DFT results

Within MACE-MPA-0 (machine-learned potential), tetragonal NbZr3O8 (space group No. 139) (remark: without LO-TO splitting) is found to have a highest optical phonon frequency at Γ of 632 cm⁻¹. tetragonal IrCo2Al (space group No. 123) was studied in GGA-PBE (remark: without LO-TO splitting), where its highest optical phonon frequency at Γ equals 310 cm⁻¹. Within MACE-MPA-0 (machine-learned potential), rock-salt YP (space group No. 225) (remark: without LO-TO splitting) is found to have a highest optical phonon frequency at Γ of 240 cm⁻¹. Within GGA-PBEsol, trigonal YSc2N3 (space group No. 164) (+2% uniaxial strain along [0001]) (remark: doubtful: the k-mesh, or the interpolation on it, may be too coarse; without LO-TO splitting) is found to have a highest optical phonon frequency at Γ of 602 cm⁻¹. Nb2WO6 (space group P42/mnm) was studied in PET-OMat-S (machine-learned potential) (remark: without LO-TO splitting), where its highest optical phonon frequency at Γ equals 825 cm⁻¹. Within r²SCAN, hcp Os (+2.25% biaxial strain in the (0001) plane) (remark: without LO-TO splitting) is found to have a highest optical phonon frequency at Γ of 223 cm⁻¹. triclinic BiSbAs2O10 (space group No. 2) was studied in WC (remark: without LO-TO splitting), where its highest optical phonon frequency at Γ equals 769 cm⁻¹. Within PET-MAD-S 1.6 (machine-learned potential), trigonal Zn2SSe (space group No. 156) (remark: without LO-TO splitting) is found to have a highest optical phonon frequency at Γ of 294 cm⁻¹.